Calculations on the Al-N pair (Al_Ge–N_O) in alpha-quartz GeO2 (P3_121, No. 152) (charge +1, spin 1/2, about C1 symmetry, nucleus: Ge with 4 O at 1.72 to 1.88 Å, 2.92 Å from the atom with the most spin) with hybrid DFT (HSE06) yield a quadrupole coupling eQVzz/h of ⁷³Ge of -58.4 MHz, a field-gradient asymmetry η of 0.62, a net spin on the atom (in its Voronoi cell) of 0.002 electrons, a net s spin on the atom (in its PAW sphere) of -0.002 electrons, a net p spin on the atom (in its PAW sphere) of -0.003 electrons and a net d spin on the atom (in its PAW sphere) of 0.002 electrons.